DFT results

r²SCAN + dilute-defect thermodynamics gives Ru2Al3 (space group I4/mmm, no. 139) (Ru excess of 0.2 at.%) (remark: this method missed its lab check on diffusion in compounds; a lower path may exist; uses lower magnetic states in which it wasn't relaxed) an effective activation energy at 300 °C of diffusion by the Ru interstitial, formation plus migration (in the basal plane) of 5.54 eV.